{"compound": "MoF₆ adsorbed on the Mo (111) facet", "method": "detailed balance with unit sticking on RPBE//rev-vdW-DF2", "remark": "the same calculation in rev-vdW-DF2 missed its lab check on binding energies", "log10 of the desorption rate constant in s⁻¹ at 200 °C": -13.2, "log10 of the desorption rate constant in s⁻¹ at 300 °C": -8.5, "log10 of the desorption rate constant in s⁻¹ at 400 °C": -5.2}